DFT results

* ZnRu2V [P4/mmm, no. 123], -1% uniaxial deformation along [110]: PET-MAD-S 1.6 (machine-learned potential) (remark: without LO-TO splitting) highest zone-center phonon frequency 284 cm⁻¹
* YSc2Rh3Ni3In3 [Imm2]: SG4 volume 16.1 Å³ per atom
* ZnAl2GeN4 [I-42m]: PBEsol lowest optical phonon at the zone centre (negative if imaginary) 187.8 cm⁻¹, mean lattice thermal conductivity at 300 K 74.82 W/(m K), lattice thermal conductivity across the c axis at 300 K 78.58 W/(m K), mean lattice thermal conductivity at 300 K with a single isotope of each element 82.27 W/(m K)
* Al3PAs2 [Imm2, no. 44]: LDA (remark: doubtful) mean electron effective mass 0.31 electron masses
* CuAu2Ti [P4/mmm, no. 123]: PET-OMat-S (machine-learned potential) lowest optical phonon at the zone centre (negative if imaginary) 77.43 cm⁻¹
* BiLi2Rb4Sb [Amm2, no. 38], +3% axial strain along [001] at fixed cross-section: PBEsol (remark: without LO-TO splitting) highest zone-center phonon frequency 403 cm⁻¹
* palmierite-type Ba3Nb2O8 [R-3m]: HSE06 (remark: without LO-TO splitting) highest zone-center phonon frequency 875 cm⁻¹
* ZnPd2Sc [P4/mmm, no. 123]: HSE06 (remark: without LO-TO splitting) highest zone-center phonon frequency 226 cm⁻¹